Simulation summary

Formula	Symmetry	Functional	Result
Sc₄Sb₃Se	Cmmm	the Boltzmann equation for a metal (on r2SCAN's electron-phonon coupling, with PBEsol's spin-orbit correction)	conduction-electron mean free path at 300 K calculated with r2SCAN plus any correction for spin-orbit interaction 11.5 nm; phonon contribution to the electrical resistivity at 300 K at the r2SCAN level, with any spin-orbit coupling (SOC) correction included 22.50 micro-ohm cm; r2SCAN square-wire resistivity ρ (w = 8 nm, T = 300 K, any SOC correction included) 38.4 micro-ohm cm; electron transport relaxation time τ_tr at 300 K (Drude model, r2SCAN, incl. any SOC correction) 18.2 fs; r2SCAN electrical resistivity anisotropy ratio (max/min, including any SOC correction) 1.07; lowest principal value of ρ_e-ph at 300 K from r2SCAN with any correction for spin-orbit interaction 21.56 micro-ohm cm
LiPd2Be15	P3m1	phonons alone in r2SCAN, at 300 K	conduction-electron mean free path at 300 K calculated with r2SCAN plus any correction for spin-orbit interaction 14.3 nm; phonon contribution to the electrical resistivity at 300 K 22.03 micro-ohm cm
Pd₂AgHg	P4/mmm	the Boltzmann equation for a metal (on r2SCAN's electron-phonon coupling, with PBEsol's spin-orbit correction)	conduction-electron mean free path at 300 K calculated with r2SCAN plus any correction for spin-orbit interaction 45.0 nm; phonon contribution to the electrical resistivity at 300 K at the r2SCAN level, with any spin-orbit coupling (SOC) correction included 3.26 micro-ohm cm; r2SCAN square-wire resistivity ρ (w = 8 nm, T = 300 K, any SOC correction included) 18.3 micro-ohm cm; τ_Drude(300 K) 41.7 fs; r2SCAN electrical resistivity anisotropy ratio (max/min, including any SOC correction) 1.49; lowest principal value of ρ_e-ph at 300 K from r2SCAN with any correction for spin-orbit interaction 2.54 micro-ohm cm
BaNbO₃	P6₃/mmc	phonons alone in r2SCAN, at 300 K	conduction-electron mean free path at 300 K calculated with r2SCAN plus any correction for spin-orbit interaction 7.2 nm; phonon contribution to the electrical resistivity at 300 K at the r2SCAN level, with any spin-orbit coupling (SOC) correction included 52.47 micro-ohm cm